Computed values

## the reaction TiF2* → TiF* + F* on Al-terminated Al3Ti(110)
rev-vdW-DF2 results
remark: this method missed its lab check
energy barrier for the surface reaction from the adsorbed initial state: 1.07 eV

## the reaction SiHF3* → SiHF2* + F* on Ni/Si-terminated NiSi(111)
rev-vdW-DF2 results
remark: this method missed its lab check
energy barrier for the surface reaction from the adsorbed initial state: 0.84 eV
apparent activation energy relative to the gas-phase reactant: 0.60 eV

## the reaction Ti(NH2)Br2* → Ti(NH2)Br* + Br* on N/Ti-terminated TiN(100)
r²SCAN+rVV10//rev-vdW-DF2 results
remark: the same calculation in rev-vdW-DF2 missed its lab check
energy barrier for the surface reaction from the adsorbed initial state: 0.60 eV

## scission of surface-bound CHCCC into surface-bound CCC and CH on the Al termination of θ-CuAl2(001)
rev-vdW-DF2 results
remark: this method missed its lab check; the surface itself rearranges
energy barrier for the surface reaction from the adsorbed initial state: 1.67 eV

## decomposition of surface-bound CH3C(CH)(CH3)NH2 to surface-bound CH3C(C)(CH3)NH2 and hydrogen adatom on Rh(111)
RPBE//rev-vdW-DF2 results
energy barrier for the surface reaction from the adsorbed initial state: 0.41 eV

## surface reaction Si3H8(a) → SiH3SiH2(a) + SiH3(a) over Si-terminated IrSi(011) (axes b < a < c)
r²SCAN+rVV10//rev-vdW-DF2 results
remark: the same calculation in rev-vdW-DF2 missed its lab check; it probably has a faster way to split; only an estimate, as no saddle converged; the top lies below the separated reactants or products
energy barrier for the surface reaction from the adsorbed initial state: -0.16 eV
apparent activation energy relative to the gas-phase reactant: -0.86 eV

## HF* → F* + H* on Si-terminated Mo5Si3(110)
r²SCAN+rVV10//rev-vdW-DF2 results
remark: the same calculation in rev-vdW-DF2 missed its lab check
energy barrier for the surface reaction from the adsorbed initial state: 0.33 eV
apparent activation energy relative to the gas-phase reactant: 0.11 eV

## the reaction CH3C* → CH2C* + H* on N-terminated ε-TaN(10-11)
rev-vdW-DF2 results
remark: this method missed its lab check; the barrier may be too low, as DFT didn't follow the whole path; the saddle is mainly another motion than the bond's breaking
energy barrier for the surface reaction from the adsorbed initial state: 0.83 eV

## dissociation of adsorbed Al(CH3)ClF into adsorbed Al(CH3)F and Cl on the Al/Rh-terminated RhAl(110) surface
rev-vdW-DF2 results
remark: this method missed its lab check
energy barrier for the surface reaction from the adsorbed initial state: 0.18 eV
apparent activation energy relative to the gas-phase reactant: -1.71 eV

## CH3CH(C)NCHCNC* dissociation into CH3CH(C)NCHC* and CN* on Ni(111)
optB88-vdW//rev-vdW-DF2 results
remark: the same calculation in rev-vdW-DF2 missed its lab check
energy barrier for the surface reaction from the adsorbed initial state: 0.61 eV

## surface reaction CH2(ads) → CH(ads) + H(ads) on C49-TiSi2(021) with Si termination (lattice parameters a < c < b)
rev-vdW-DF2 results
remark: this method missed its lab check
energy barrier for the surface reaction from the adsorbed initial state: 0.75 eV

## the reaction WCl5* → WCl4* + Cl* on W(110)
rev-vdW-DF2 results
remark: this method missed its lab check; it probably has a faster way to split
energy barrier for the surface reaction from the adsorbed initial state: 0.10 eV
apparent activation energy relative to the gas-phase reactant: -5.59 eV

## decomposition of surface-bound CH2CHCHCH to surface-bound CH2CHCCH and hydrogen adatom on Ru(10-15)
r²SCAN+rVV10//rev-vdW-DF2 results
remark: the same calculation in rev-vdW-DF2 missed its lab check
energy barrier for the surface reaction from the adsorbed initial state: 0.40 eV

## reaction SiBr2Cl* → SiBr2* + Cl* on Si-terminated ZrSi2(021) (axes c < a < b)
RPBE//rev-vdW-DF2 results
remark: the saddle has no imaginary mode on a rigid slab; the surface itself rearranges
energy barrier for the surface reaction from the adsorbed initial state: 0.74 eV

## dissociation of Mo(HBr)(NH2)Br2* into Mo(NH2)Br2* and HBr* on Mo/N-terminated β-Mo2N(001)
r²SCAN+rVV10//rev-vdW-DF2 results
remark: the same calculation in rev-vdW-DF2 missed its lab check
energy barrier for the surface reaction from the adsorbed initial state: 0.46 eV

## reaction chain-C6* → 2 CCC* on Al/Co-terminated CoAl(110), chain-C6: a chain of bare carbon atoms
RPBE//rev-vdW-DF2 results
energy barrier for the surface reaction from the adsorbed initial state: 1.79 eV

## decomposition of surface-bound CH3C(O)CC(CH2)O to surface-bound CH3C(O)CC(CH)O and hydrogen adatom on Ir(211)
r²SCAN+rVV10//rev-vdW-DF2 results
remark: the same calculation in rev-vdW-DF2 missed its lab check
energy barrier for the surface reaction from the adsorbed initial state: 0.54 eV

## reaction Ni(Me-amd)2* → Ni(CH3NC(CH2)NCH3)(Me-amd)* + H* on Si-terminated NiSi2(111), Me-amd: N,N'-dimethylacetamidinate
r²SCAN+rVV10//rev-vdW-DF2 results
remark: the same calculation in rev-vdW-DF2 missed its lab check
energy barrier for the surface reaction from the adsorbed initial state: 0.94 eV
apparent activation energy relative to the gas-phase reactant: -3.35 eV

## CH2CHCH2_ad → CH2CCH2_ad + H_ad on δ-Ni2Si (100) (Ni-terminated, axes b < a < c)
r²SCAN+rVV10//rev-vdW-DF2 results
remark: the same calculation in rev-vdW-DF2 missed its lab check
energy barrier for the surface reaction from the adsorbed initial state: 1.16 eV

## CH2NH2(ads) → CH2NH(ads) + H(ads) on Al-terminated γ-TiAl(110)
rev-vdW-DF2 results
remark: this method missed its lab check
energy barrier for the surface reaction from the adsorbed initial state: 1.03 eV

## splitting of adsorbed CH3C into adsorbed CH2C and one hydrogen adatom on the silicon-terminated (10-11) plane of hexagonal MoSi2
r²SCAN+rVV10//rev-vdW-DF2 results
remark: the same calculation in rev-vdW-DF2 missed its lab check
energy barrier for the surface reaction from the adsorbed initial state: 0.45 eV

## *SiH2OH → *SiHOH + *H on Mo3Si(110) (Si-terminated)
r²SCAN+rVV10//rev-vdW-DF2 results
remark: the same calculation in rev-vdW-DF2 missed its lab check; the top lies below the separated reactants or products
energy barrier for the surface reaction from the adsorbed initial state: 0.12 eV

## on Mo(111), the step BHOC(CH3)(CHC(CH3)(O))(a) → acac(a) + BH(a), acac: acetylacetonate
rev-vdW-DF2 results
remark: this method missed its lab check; the barrier may be too low, as DFT didn't follow the whole path
energy barrier for the surface reaction from the adsorbed initial state: 0.69 eV

## reaction SiCH3* → CH3* + Si* on Si-terminated CoSi2(111) precovered with 16.1 Si per nm², A = 1.12 nm²
RPBE//rev-vdW-DF2 results
energy barrier for the surface reaction from the adsorbed initial state: 2.08 eV
reverse barrier referenced to the products adsorbed separately: 2.23 eV
transition-state energy relative to that on the clean surface, both referenced to the gas phase: 1.13 eV

## the reaction Al(CH3CH(CH2)CH3)2(CH2CHCH2)* → Al(CH3CH(CH2)CH3)2* + CH2CHCH2* on Al/Ni-terminated NiAl(110)
RPBE//rev-vdW-DF2 results
remark: the reactant is unbound in this method, so this means little
energy barrier for the surface reaction from the adsorbed initial state: 0.14 eV

## decomposition of surface-bound SiHCl3 to surface-bound SiHCl2 and chlorine adatom on Co(0001)
optB88-vdW//rev-vdW-DF2 results
remark: the same calculation in rev-vdW-DF2 missed its lab check; it probably has a faster way to split; the saddle is mainly another motion than the bond's breaking; a reactant or product has no intact minimum; further bonds break past the saddle
energy barrier for the surface reaction from the adsorbed initial state: 0.48 eV
apparent activation energy relative to the gas-phase reactant: -0.05 eV

## dissociation of adsorbed CH2NH2 into adsorbed CH2NH and H on the Hf/N-terminated HfN(100) surface
RPBE//rev-vdW-DF2 results
remark: the program warned about an electronic state; the barrier may be too low, as DFT didn't follow the whole path
energy barrier for the surface reaction from the adsorbed initial state: 1.26 eV

## the reaction Si(CH3)2(OCH(CH2N(CH3)2)(CH3))* → Si(CH3)(OCH(CH2N(CH3)2)(CH3))* + CH3* on Cu(111)
rev-vdW-DF2 results
remark: this method missed its lab check
energy barrier for the surface reaction from the adsorbed initial state: 1.09 eV

## *CH3N → *CH3 + *N on NbSi2(10-12) (Si-terminated)
rev-vdW-DF2 results
remark: this method missed its lab check; the surface itself rearranges
energy barrier for the surface reaction from the adsorbed initial state: 1.83 eV